Q: What does DFT (PBEsol) give for ordered PbS0.2Se0.8 (#139)?
A: The elastic stiffness c33 is 140.0 GPa, the elastic stiffness c44 is 17.74 GPa, the Poisson's ratio (Voigt–Reuss–Hill average) is 0.265, the vL (polycrystal) is 3.409 km/s, the transverse elastic wave velocity in the polycrystal is 1.929 km/s and the ΘD (elastic) is 210.6 K.

Q: What does r2SCAN+D3(BJ) give for ordered W0.25Mo0.75Se0.25Te1.75 (#6)?
A: The d_min(Te–first shell) is 2.693 Å and the d_max from Te to its first coordination shell is 2.818 Å.

Task: estimate the optB88-vdW result for AlOCl (Pmmn).
Answer: theoretical lowest direct band-gap energy E_dir 5.697 eV

Task: estimate the WC result for delafossite CuAlO2 (R-3m) (+0.8% biaxial strain in the (0001) plane).
Answer: energy relative to the unstrained structure 1.260 meV atom⁻¹ and average in-plane normal stress (+ tensile, − compressive) 2.716 GPa